Formula & Space group & Case & Theory & Remark & Formation energy [eV] \\
\hline
PdPtSi & Pnma, #62 & neutral antisite Pd on the Pt sublattice (PdPt), 24 atoms per supercell, pure elements as reference & HSE06 & doubtful: it includes the strain energy of another functional's geometry & 0.13 \\
Ti$_{3}$WO$_{8}$ & Pmm2, #25 & neutral missing O atom (VO) (site 4 of 6), 24 atoms per supercell, pure elements as reference & HSE06 & doubtful: it includes the strain energy of another functional's geometry & 4.87 \\
Mn3WO6 & R-3 & neutral Mn-on-W antisite (site 1 of 2), 40-atom cell, from the pure elements & r²SCAN & not the ground state & 1.14 \\
SnNi$_{4}$Sr$_{2}$Sb$_{3}$ & P-4m2, #115 & neutral antisite Sn on the Sr sublattice (SnSr), 30 atoms per supercell, pure elements as reference & r2SCAN+rVV10 & - & 2.92 \\
Mo$_{2}$NbSe$_{2}$Te$_{4}$ & P3m1, #156 & neutral missing Te atom (VTe) (site 3 of 4), 36 atoms per supercell, pure elements as reference & rVV10 & - & 2.39 \\
AuVHf$_{2}$C & P4/mmm, #123 & neutral missing vanadium atom (Va$_{\mathrm{V}}$), 30 atoms per supercell, pure elements as reference & GGA-PBEsol & - & 2.80 \\
Ga$_{2}$RhRu & P4/mmm, #123 & neutral missing Rh atom (VRh), 32 atoms per supercell, pure elements as reference & BEEF-vdW & doubtful: it includes the strain energy of another functional's geometry & 1.28 \\
MgSc3Au2 & P4/mmm & neutral Mg-on-Sc antisite (14-fold site), 54-atom cell, from the pure elements & rMS-RPBEl & doubtful: it includes the strain energy of another functional's geometry & 0.29 \\
PbSnSTe & P-1 & neutral Te vacancy (next to 2 Pb and 4 Sn), 32-atom cell, from the pure elements & PET-OMAD-S (machine-learned potential) & - & 1.71 \\
ZnPd$_{4}$La & Cmmm, #65 & neutral missing Pd atom (VPd) (8-fold site), 36 atoms per supercell, pure elements as reference & optPBE-vdW & doubtful: it includes the strain energy of another functional's geometry & 1.44 \\
ZrTl$_{2}$S$_{3}$ & P2$_{1}$/m, #11 & neutral missing Zr atom (VZr), 24 atoms per supercell, pure elements as reference & rVV10 & - & 7.70 \\
Ti$_{6}$Rb$_{2}$O$_{13}$ & C2/m, #12 & neutral missing Ti atom (VTi) (site 1 of 3), 42 atoms per supercell, pure elements as reference & r2SCAN+D3(BJ) & doubtful: it includes the strain energy of another functional's geometry & 13.91 \\
In2TeSe & R-3m & neutral Se-on-In antisite, 28-atom cell, from the pure elements & r²SCAN & - & 1.04 \\
SnSiO$_{3}$ & R-3, #148 & neutral missing O atom (VO), 30 atoms per supercell, pure elements as reference & HSE06 & doubtful: it includes the strain energy of another functional's geometry & 5.65 \\
Si$_{5}$C & P2/m, #10 & neutral missing C atom (VC), Si-rich environment, 48 atoms per supercell & HSE06 & doubtful: it includes the strain energy of another functional's geometry & 3.11 \\
Al$_{8}$Fe$_{4}$Lu & I4/mmm, #139 & neutral missing Fe atom (VFe), 26 atoms per supercell, pure elements as reference & PET-OMat-S (machine-learned potential) & - & 1.86 \\
Zn$_{2}$Rh$_{3}$Zr & P-3m1, #164 & neutral antisite Rh on the Zn sublattice (RhZn) (site 3 of 3), 36 atoms per supercell, pure elements as reference & LDA & doubtful: it includes the strain energy of another functional's geometry & 1.67 \\
BiAgTe$_{2}$ & R-3m, #166 & neutral missing Ag atom (VAg), 28 atoms per supercell, pure elements as reference & r²SCAN & - & 0.14 \\
FeCoNiAl & F-43m & neutral Al-on-Ni antisite, 32-atom cell, from the pure elements & MACE-MPA-0 (machine-learned potential) & - & 0.57 \\
ordered Hg$_{0.25}$Zn$_{0.75}$Se$_{0.25}$Te$_{0.75}$ & Amm2, #38 & neutral missing Zn atom (VZn) (next to 1 Se and 3 Te), 32 atoms per supercell, pure elements as reference & GGA-PBEsol & - & 1.65 \\
MgTi2C & P63/mmc & neutral Ti vacancy, 32-atom cell, from the pure elements & LDA & doubtful: it includes the strain energy of another functional's geometry & 4.37 \\
NbBe$_{12}$ & I4/mmm, #139 & neutral missing Be atom (VBe) (10-fold site), Nb-rich environment, 52 atoms per supercell & GGA-PBEsol & - & 1.71 \\
Al$_{3}$Pt$_{2}$ & P-3m1, #164 & neutral missing Pt atom (VPt), Pt-rich environment, 45 atoms per supercell & GGA-PBEsol & - & 3.15 \\
Ba3ScTi2O9 & P-3m1 & neutral Sc-on-Ti antisite, 30-atom cell, from the pure elements & MACE-MPA-0 (machine-learned potential) & - & 1.74 \\
MgZn5SSe5 & Cm & neutral Se vacancy (site 5 of 5), 36-atom cell, from the pure elements & PET-MAD-S 1.6 (machine-learned potential) & - & 3.98 \\
Ca3Ag4Al7 & P-1 & neutral O interstitial, 28-atom cell, from the pure elements & r²SCAN & - & -3.88 \\
ordered Cd$_{0.125}$Zn$_{0.875}$Se$_{0.25}$Te$_{0.75}$ & Pmm2, #25 & neutral Cu in an interstitial position (Cu$_{\mathrm{i}}$), 32 atoms per supercell, pure elements as reference & r2SCAN+SOC & doubtful: it includes the strain energy of another functional's geometry & 2.41 \\
ordered InP$_{0.75}$As$_{0.25}$ & P3m1, #156 & neutral In interstitial (In$_{\mathrm{i}}$), 32 atoms per supercell, pure elements as reference & LDA & doubtful: it includes the strain energy of another functional's geometry & 1.90 \\
Pt13Ag3 & Amm2 & neutral Pt-on-Ag antisite (next to 2 Ag and 10 Pt), 32-atom cell, Pt-rich & PET-OMAD-S (machine-learned potential) & - & 0.10 \\
ordered Cd$_{0.625}$Hg$_{0.25}$Zn$_{0.125}$S & P1, #1 & neutral Cd interstitial (Cd$_{\mathrm{i}}$), 32 atoms per supercell, pure elements as reference & GGA-PBEsol & - & 0.88 \\
WLuO$_{4}$Cl & P-1, #2 & neutral missing Lu atom (VLu), 42 atoms per supercell, pure elements as reference & LDA & doubtful: it includes the strain energy of another functional's geometry & 13.19 \\
In$_{6}$AgAuNi$_{4}$ & P2/m, #10 & neutral antisite Ag on the Ni sublattice (AgNi) (site 3 of 4), 36 atoms per supercell, pure elements as reference & GGA-PBEsol & - & 0.60 \\